First-principles data

crystal & space group & method & B$_0$ [GPa] \\
\hline
RbNiO$_2$ & Cmce, orthorhombic & DFT-r2SCAN & 45 \\